* amorphous Si3N4 with 4.3 NH2 and 4.3 NH per nm², reaction [C2H2N3]* + Mo(CO)6 → [C2H2N3]Mo(CO)5* + CO at a full inhibitor layer of 1,2,4-triazole (bound by triazole + NH2* → C2H2N3* + NH3; 3.4 per nm²), 1.16 nm² cell, gas at 10 Pa: transition-state theory on r²SCAN+rVV10 (remark: not checked against measurements; its edge-sharing tetrahedra may be unusually reactive; one patch of a glass that a learned potential made; the slab has a lower form; with estimated vibrations) E$_a$(from adsorbed state, 250 °C) in the Arrhenius rate law 1.28 eV, log10 of the attempt frequency for reaction from the adsorbed state in s⁻¹ at 250 °C 13.0, log k (base 10, k in s⁻¹) for the surface reaction from the adsorbed state at 250 °C 0.7, log10 k$_r$ (reverse reaction, k$_r$ in s⁻¹) at 250 °C 6.4, log10 of the reaction probability per surface collision at 250 °C -10.5
* bare Si$_{0.5}$Ge$_{0.5}$(100) in the p(2×2) buckled-dimer reconstruction, reaction SiCl4 → SiCl3* + Cl*, 1.22 nm² cell, gas at 10 Pa: transition-state theory on HSE06-D3(BJ)//r²SCAN+rVV10 (remark: r2SCAN+rVV10 missed its lab check on sticking probabilities; a lower path may exist; one random arrangement of the alloy; the saddle covers only part of the step; with estimated vibrations) E$_a$(from adsorbed state, 250 °C) in the Arrhenius rate law 0.48 eV, log k (base 10, k in s⁻¹) for the surface reaction from the adsorbed state at 250 °C 8.1, log10 k$_r$ (reverse reaction, k$_r$ in s⁻¹) at 250 °C -6.4, log10 of the reaction probability per surface collision at 250 °C -2.2
* amorphous HfO2 with 6.7 OH per nm², reaction O-H* + Hf(MeCp)2Me2 → O-Hf(MeCp)2Me* + CH4 (Hf(MeCp)2Me2 = dimethylbis(methylcyclopentadienyl)hafnium) at a full inhibitor layer of acetic acid (bound by AcOH + OH* → C2H3O2* + H2O; 6.7 per nm²), less one molecule per cell,, 1.19 nm² cell, gas at 10 Pa: transition-state theory on rev-vdW-DF2//r²SCAN+rVV10 (remark: not checked against measurements; a surface atom is drawn up, over an unknown barrier; an unconfirmed saddle; one patch of a glass that a learned potential made; with estimated vibrations) E$_a$(from adsorbed state, 250 °C) in the Arrhenius rate law 1.38 eV, log k (base 10, k in s⁻¹) for the surface reaction from the adsorbed state at 250 °C -0.9, log10 k$_r$ (reverse reaction, k$_r$ in s⁻¹) at 250 °C -10.9, log10 of the reaction probability per surface collision at 250 °C -13.7
* dried amorphous SiO2, with strained, exposed Si and 1.4 free OH per nm², reaction PH2(tBu) → C4H10P* + H* (by P-H scission, with the H going to the surface's O, opening one of the surface's Si-O bonds; PH2(tBu) = (tert-butyl)phosphine), 1.45 nm² cell, gas at 10 Pa: transition-state theory on ωB97M-V//r²SCAN+rVV10 (remark: r2SCAN+rVV10 missed its lab check on sticking probabilities; one patch of a glass that a learned potential made; the slab has a lower form) E$_a$(from adsorbed state, 250 °C) in the Arrhenius rate law 1.06 eV, log k (base 10, k in s⁻¹) for the surface reaction from the adsorbed state at 250 °C 2.9, log10 k$_r$ (reverse reaction, k$_r$ in s⁻¹) at 250 °C 1.9, log10 of the site-normalized forward reaction rate in s⁻¹ at 250 °C, treating the reaction as irreversible 0.1